Compound & Symmetry & System & Functional & Result \\
\hline
In3GaAlSb5 & R3m & +3% shear strain between [0001] and [1-100] & GGA-PBEsol & elastic strain energy 1.823 meV per atom; shearing stress 0.601 GPa \\
cubic PtBe$_5$ & F$\bar{4}$3m & -3.6% biaxial strain in the (001) plane, other dimensions held & r²SCAN & elastic strain energy 37.00 meV per atom; mean in-plane stress σ$_∥$ (positive = tensile) -20.14 GPa \\
trigonal Al$_2$BP$_3$ & P3m1 & -1.5% biaxial strain in the (0001) plane, other dimensions held & SevenNet-l3i5 (machine-learned potential) & elastic strain energy 3.981 meV per atom; mean in-plane stress σ$_∥$ (positive = tensile) -2.564 GPa \\
monoclinic PbSnGe$_3$Si$_3$ & Pm & -1.6% biaxial strain in the (001) plane & SevenNet-0 (machine-learned potential) & elastic strain energy 2.818 meV per atom; mean in-plane stress σ$_∥$ (positive = tensile) -1.131 GPa \\
hexagonal Zn$_2$Sc & P6/mmm & -2% biaxial strain in the (0001) plane & PET-OMat-S (machine-learned potential) & elastic strain energy 8.151 meV per atom; mean in-plane stress σ$_∥$ (positive = tensile) -3.844 GPa \\
tetragonal SnZrO$_4$ & I$\bar{4}$m2 & +0.8% biaxial strain in the (001) plane & GGA-PBEsol & elastic strain energy 1.198 meV per atom; mean in-plane stress σ$_∥$ (positive = tensile) 1.874 GPa \\
Sn2TaNbO7 & Cm & +3% uniaxial strain along [001] & r²SCAN & elastic strain energy 2.869 meV per atom; σ$_{uniaxial}$ (tensile > 0) 2.112 GPa \\
rhombohedral Al$_2$CO & R$\bar{3}$m & +1% biaxial strain in the (11-20) plane & GGA-PBEsol & elastic strain energy 2.581 meV per atom; mean in-plane stress σ$_∥$ (positive = tensile) 4.077 GPa \\
tetragonal CdRb$_2$F$_2$I$_2$ & I4/mmm & -1% biaxial strain in the (001) plane & SOGGA & elastic strain energy 1.395 meV per atom; mean in-plane stress σ$_∥$ (positive = tensile) -0.697 GPa \\
tetragonal Ti$_3$Sr$_4$O$_{10}$ & I4/mmm & -1% biaxial strain in the (001) plane & rigid-ion Morse (force field) & elastic strain energy 1.846 meV per atom; mean in-plane stress σ$_∥$ (positive = tensile) -2.347 GPa \\
monoclinic ordered In$_{0.75}$Ga$_{0.25}$P$_{0.25}$Sb$_{0.75}$ & Pm & +1.5% shear strain between [001] and [010] & CAM-B3LYP & elastic strain energy 0.889 meV per atom; shearing stress 0.620 GPa \\
NiAs-type BaO & P63/mmc & -1.2% uniaxial strain along [1-100] & WC & elastic strain energy 0.716 meV per atom; σ$_{uniaxial}$ (tensile > 0) -0.938 GPa \\
tetragonal CuAg$_2$Mg & I4/mmm & +2.4% biaxial strain in the (110) plane & EAM (force field) & elastic strain energy 9.013 meV per atom; mean in-plane stress σ$_∥$ (positive = tensile) 3.407 GPa \\
wurtzite InP & P63mc & +4.5% shear strain between [11-20] and [0001] & GFN1-xTB (tight binding) & elastic strain energy 3.412 meV per atom; shearing stress 0.910 GPa \\
orthorhombic Ga$_2$SSe$_2$ & Imm2 & +1% biaxial strain in the (001) plane & PET-OMat-S (machine-learned potential) & elastic strain energy 1.081 meV per atom; mean in-plane stress σ$_∥$ (positive = tensile) 0.676 GPa \\
tetragonal AuPdTi & I4mm & -1.5% biaxial strain in the (110) plane, other dimensions held & PET-OMAD-S (machine-learned potential) & elastic strain energy 9.748 meV per atom; mean in-plane stress σ$_∥$ (positive = tensile) -7.011 GPa \\
Na3WO3F3 & R3 & +2.4% uniaxial strain along [0001] & LDA & elastic strain energy 1.054 meV per atom; σ$_{uniaxial}$ (tensile > 0) 1.345 GPa \\
zinc-blende AlP & - & -1% uniaxial strain along [110] & GFN1-xTB (tight binding) & elastic strain energy 0.669 meV per atom; σ$_{uniaxial}$ (tensile > 0) -1.027 GPa \\
monoclinic ordered Sn$_{0.5}$Ge$_{0.25}$Si$_{0.25}$ & C2 & +1.2% uniaxial strain along [100] & GFN1-xTB (tight binding) & elastic strain energy 0.916 meV per atom; σ$_{uniaxial}$ (tensile > 0) 0.856 GPa \\
cubic ZnTe & - & -1.2% uniaxial strain along [001] & LDA & elastic strain energy 0.642 meV per atom; σ$_{uniaxial}$ (tensile > 0) -0.552 GPa \\
orthorhombic ordered In$_{0.25}$Al$_{0.75}$N & Amm2 & +1.5% biaxial strain in the (001) plane & PET-OMAD-S (machine-learned potential) & elastic strain energy 3.429 meV per atom; mean in-plane stress σ$_∥$ (positive = tensile) 3.099 GPa \\
Cs2SiS3 & C2/m & -0.75% uniaxial strain along [010] & SCAN+rVV10 & elastic strain energy 0.259 meV per atom; σ$_{uniaxial}$ (tensile > 0) -0.290 GPa \\
Y2AlN3 & Immm & +0.8% biaxial strain in the (010) plane & PET-OMat-S (machine-learned potential) & elastic strain energy 1.760 meV per atom; mean in-plane stress σ$_∥$ (positive = tensile) 2.632 GPa \\
tetragonal ZnRhV & P4/nmm & -1% biaxial strain in the (001) plane & GGA-PBEsol & elastic strain energy 2.055 meV per atom; mean in-plane stress σ$_∥$ (positive = tensile) -2.440 GPa \\
orthorhombic ScSbO$_4$ & Cmmm & -2% biaxial strain in the (010) plane & GGA-PBEsol & elastic strain energy 17.84 meV per atom; mean in-plane stress σ$_∥$ (positive = tensile) -12.32 GPa \\
rhombohedral ordered Cd$_{0.75}$Hg$_{0.25}$S$_{0.5}$Se$_{0.5}$ & R3m & +2% biaxial strain in the (10-10) plane & optB88-vdW & elastic strain energy 4.506 meV per atom; mean in-plane stress σ$_∥$ (positive = tensile) 1.254 GPa \\
LiCdInSe3 & Cm & -1.2% biaxial strain in the (001) plane & LDA & elastic strain energy 1.345 meV per atom; mean in-plane stress σ$_∥$ (positive = tensile) -0.668 GPa \\
trigonal Sn$_3$Hf$_2$S$_{10}$ & P$\bar{3}$m1 & +1.8% shear strain between [11-20] and [0001] & r2SCAN+D3(BJ) & elastic strain energy 0.213 meV per atom; shearing stress 0.166 GPa \\
tetragonal AlTa$_8$ & I4/mmm & +1% biaxial strain in the (001) plane & EAM (force field) & elastic strain energy 2.221 meV per atom; mean in-plane stress σ$_∥$ (positive = tensile) 1.964 GPa \\
trigonal Hg$_2$Cd$_3$MgTe$_6$ & P3m1 & +2.4% uniaxial strain along [1-100] & MACE-MPA-0 (machine-learned potential) & elastic strain energy 2.333 meV per atom; σ$_{uniaxial}$ (tensile > 0) 0.884 GPa \\
rhombohedral ordered In$_{0.2}$Al$_{0.8}$N & R$\bar{3}$m & -0.8% biaxial strain in the (0001) plane & PET-OMat-S+D3(BJ) (machine-learned potential) & elastic strain energy 2.315 meV per atom; mean in-plane stress σ$_∥$ (positive = tensile) -5.155 GPa \\
trigonal ordered Ba$_{0.5}$Sr$_{0.5}$AgP & P$\bar{3}$m1 & -2.4% biaxial strain in the (0001) plane & r²SCAN & elastic strain energy 14.38 meV per atom; mean in-plane stress σ$_∥$ (positive = tensile) -4.056 GPa \\